According to HSE06 (partly with r2SCAN force constants) + T-matrix and Boltzmann transport, a cadmium dopant on a magnesium site (CdMg) in MgO (charge q = 0, n_def = 1×10²⁰ cm⁻³) (remark: the same calculation in r2SCAN missed its lab check) has a κ_lat at 300 K with the defects modeled as pure mass disorder of 44.6 W m-1 K-1 and a lattice thermal conductivity at 300 K with defect scattering from force-constant changes only of 49.5 W m-1 K-1.
At the PBEsol (partly with r2SCAN force constants) + T-matrix and Boltzmann transport level, Al on C's site in C (Fd-3m) (charge -1, no free-carrier scattering, 1e20 defects/cm³) (remark: the same calculation in r2SCAN missed its lab check on dopants that give free carriers) shows a κ_lat at 300 K with the defects modeled as pure mass disorder of 1110 W m-1 K-1 and a lattice thermal conductivity at 300 K with defect scattering from force-constant changes only of 947 W m-1 K-1.
According to HSE06 (partly with r2SCAN force constants) + T-matrix and Boltzmann transport, a palladium dopant on a carbon site (PdC) in zinc-blende SiC (q = +2, defect density 1×10²⁰ cm⁻³, without phonon-carrier scattering) (remark: the same calculation in r2SCAN missed its lab check on dopants that give free carriers; the defect's scattering is probably a little low; may not be converged in the phonon mesh; from a small supercell, whose images affect the defect strongly) has a lattice thermal conductivity at 300 K with defect scattering from force-constant changes only of 267 W m-1 K-1.
According to HSE06 (partly with r2SCAN force constants) + T-matrix and Boltzmann transport, a vacancy on Zr's site in monoclinic ZrO2 (P21/c) (charge -4, no free-carrier scattering, 1e20 defects/cm³, averaged over directions) (remark: the same calculation in r2SCAN missed its lab check on dopants that give free carriers; the defect's scattering is probably a little low; the change in the bonds probably reaches beyond the atoms calculated; the host's anharmonic force constants fit less well than usual; a lower structure may have been missed; this charge state may not be the stable one) has a phonon thermal conductivity at 300 K with mean free paths limited to 20 nm by boundary scattering of 3.88 W m-1 K-1, a phonon thermal conductivity at 300 K with mean free paths limited to 100 nm by boundary scattering of 5.04 W m-1 K-1 and a phonon thermal conductivity at 300 K with mean free paths limited to 1000 nm by boundary scattering of 6.41 W m-1 K-1.